{"compound": "monoclinic HfO2", "space_group": "P21/c", "system": "Ca on Hf's site next to N on O's site, charge +1, spin 1, on the O site with 3 Hf at a mean 2.08 Å, about C1 symmetry, nucleus: Hf with 6 O at 2.04 to 2.20 Å and 1 N at 2.30 Å, 2.3 Å from the atom with the most spin", "method": "r²SCAN on HSE06 geometries", "remark": "the isotropic part lacks core polarization", "¹⁷⁷Hf Fermi contact hyperfine interaction [MHz]": 9.83, "¹⁷⁷Hf anisotropic hyperfine parameter b (A∥ = a + 2b) [MHz]": 3.34}
{"compound": "HZO", "space_group": "Pc", "system": "pair made of hafnium-site tungsten and zirconium-site yttrium, polar orthorhombic phase, Hf and Zr in alternate (001) planes, charge -1, spin 1, about C1 symmetry, nucleus: Hf with 7 O at 2.03 to 2.26 Å, 3.48 Å from the atom with the most spin", "method": "r²SCAN on HSE06 geometries", "remark": "hardly checked against measurements for such a metal; the isotropic part lacks core polarization", "¹⁷⁷Hf Fermi contact hyperfine interaction [MHz]": 5.69, "¹⁷⁷Hf anisotropic hyperfine parameter b (A∥ = a + 2b) [MHz]": 0.25}